Compound	Symmetry	System	Functional	Remark	ΔE_sub [eV]
Sn1 Ti3	Pm-3m, no. 221	lutetium atom occupying a titanium lattice site, 1/24 substitution	r2SCAN	-	0.39
TaS2	R-3m	Bi substituting for S (site 1 of 2), 1 in 16	r2SCAN	doubtful: it includes the strain energy of another functional's geometry	2.49
Nb2 Re1 Se8 W1	Pmm2, no. 25	antimony atom occupying a selenium lattice site (site 3 of 4), 1/16 substitution	MS-B86bl	doubtful: it includes the strain energy of another functional's geometry	0.68
Bi1 Cs2 I6 In1	R-3, no. 148	tin atom occupying a bismuth lattice site, 1/4 substitution	PET-OMat-S (machine-learned potential)	-	-0.24
Ba2NiSi3	P-62m	Sb substituting for Si (site 1 of 2), 1 in 18	PET-MAD-S 1.6 (machine-learned potential)	-	-0.16
Au1 Cl2 Cs4 H1	P2/m, no. 10	bromine atom occupying a chlorine lattice site (site 1 of 2), 1/8 substitution	PBEsol	-	0.21
Sr2Zn3InAl4	C222	Ga substituting for Zn (4-fold site), 1 in 9	BEEF-vdW	doubtful: it includes the strain energy of another functional's geometry	-0.12
Al3 In1 O8 Zn2	P1, no. 1	titanium atom occupying an aluminum lattice site (site 3 of 3), 1/6 substitution	r2SCAN	doubtful: it includes the strain energy of another functional's geometry	1.69